{"formula": "orthorhombic O5TiY2", "sg": "Pnma", "xc": "derived from perturbation theory for the dielectric response (r2SCAN)", "largest principal refractive index": 2.05, "largest principal Born charge of Ti [e]": 5.19}